a-Si3N4 surface bearing 4.3 NH2 groups and 4.3 NH groups per nm², tricarbonyl(trimethylenemethane)ruthenium adsorbed on a full inhibitor layer of pivalic acid (bound by tBuCOOH + NH2* → C5H9O2* + NH3; 3.4 per nm²), 1.16 nm² cell by HSE06-D3(BJ)//r²SCAN+rVV10 (remark: not checked against measurements; one patch of a glass that a learned potential made; the slab has a lower form) → molecular adsorption energy (negative if bound) -0.44 eV
bare W(110) surface, Mo(CO)6 adsorbed on a full inhibitor layer of (dimethylamino)dimethyl(octyl)silane (bound by SiMe2(nOct)(NMe2) → SiC11H26N* + CH3*; 1.3 per nm²), less one molecule per cell,, 1.48 nm² cell by optB88-vdW//r²SCAN+rVV10 (remark: not checked against measurements) → molecular adsorption energy (negative if bound) -0.72 eV
bare Cu(111) surface, bis(N,N'-diisopropylacetamidinato)cobalt adsorbed, 1.48 nm² cell by rev-vdW-DF2//r²SCAN+rVV10 (remark: this method missed its lab check on desorption; a lower, reacted state exists; the adsorbed molecule has a nearly broken bond) → molecular adsorption energy (negative if bound) -1.59 eV
TiN(111):NH (one NH in each N site of the next layer to grow), tetrakis(tert-butoxo)hafnium adsorbed, 1.47 nm² cell by RPBE//r²SCAN+rVV10 (remark: not checked against measurements) → molecular adsorption energy (negative if bound) 0.86 eV
amorphous HfO2 with 6.7 OH per 100 Å² of surface, tetrakis(dimethylamido)hafnium adsorbed on a full inhibitor layer of HCOOH (bound by HCOOH + OH* → CHO2* + H2O; 6.7 per nm²), 1.19 nm² cell by rev-vdW-DF2//r²SCAN+rVV10 (remark: not checked against measurements; one patch of a glass that a learned potential made) → molecular adsorption energy (negative if bound) -0.99 eV
methylated amorphous SiO2 (a model of SiOCH), with 2.8 Si-CH3 and 1.4 OH per nm², bis(cyclopentadienyl)nickel adsorbed, 1.45 nm² cell by rev-vdW-DF2//r²SCAN+rVV10 (remark: not checked against measurements; one patch of a glass that a learned potential made; the slab may have a lower form) → molecular adsorption energy (negative if bound) -0.55 eV
bare Ru(0001) surface, (cyclopentadienyl)tris(dimethylamido)hafnium adsorbed on a full inhibitor layer of benzenethiol (bound by PhSH → C6H5S* + ½ H2; 1.9 per nm²), less one molecule per cell,, 1.57 nm² cell by rev-vdW-DF2//r²SCAN+rVV10 (remark: not checked against measurements; the inhibitors move aside, over an unknown barrier) → molecular adsorption energy (negative if bound) -1.49 eV
bare Mo(110) surface, AlCl3 adsorbed on a full inhibitor layer of (dimethylamino)trimethylsilane (bound by SiMe3(NMe2) → SiC5H14N* + ½ H2; 2.0 per nm²), less one molecule per cell,, 1.54 nm² cell by optB88-vdW//r²SCAN+rVV10 (remark: not checked against measurements) → molecular adsorption energy (negative if bound) -2.92 eV